Simulation summary

SrCd2Ga2 in I4/mmm by HSE06 hybrid DFT → density of states within about 0.2 eV of the Fermi level 0.327 states/eV per atom
Ti4SiC2As in P-6m2, #187 by rev-vdW-DF2 → density of states within about 0.2 eV of the Fermi level 0.466 states/eV per atom